| formula | symmetry | functional | remark | formation enthalpy [eV/atom] |
|---|---|---|---|---|
| Ge4 S1 Se7 | Pm, no. 6 | PBEsol+D3(BJ) | doubtful: it includes the strain energy of another functional's geometry | -0.19 |
| Hg2 O5 Pb1 Zn2 | C2/m, no. 12 | DFT-PBE | - | -0.68 |